Calculated properties

[RPBE] a single W adatom on Cu(100) with Ta in a quarter of its top layer (remark: not checked against measurements; a lower route may have been missed; a lower site may have been missed; the adatom is metastable, as it's lower once it enters or rearranges the surface; it may sink or react before it hops; the adatom is partly embedded, or the surface buckles under it; probably depends on the cell's size; the added element's arrangement is assumed): lowest hopping diffusion barrier = 1.043 eV
[DFT (PBEsol)] isolated Ir adatom on Pt(111) under 3% biaxial tensile strain (remark: not checked against measurements; functionals disagree on its spin): lowest hopping diffusion barrier = 0.668 eV, exchange diffusion barrier with a surface atom = 0.692 eV